Computed values

Cs3KH4O4 (P1); r2SCAN meta-GGA (remark: without LO-TO splitting); highest phonon wavenumber at q = 0 (without LO–TO splitting) 3652 cm^-1
orthorhombic Cu2ZnSnS2Te2 (Fmm2, no. 42), external pressure of 2 GPa; PET-OMat-S (machine-learned potential) (remark: without LO-TO splitting); highest phonon wavenumber at q = 0 (without LO–TO splitting) 282 cm^-1
rhombohedral LiScAlBiO6 (R3, no. 146), [1-100] axis strained uniaxially by +3%; r2SCAN meta-GGA (remark: without LO-TO splitting); highest phonon wavenumber at q = 0 (without LO–TO splitting) 678 cm^-1
rhombohedral KNa2BiBr6 (R3, no. 146); DFT (PBEsol) (remark: without LO-TO splitting); highest phonon wavenumber at q = 0 (without LO–TO splitting) 164 cm^-1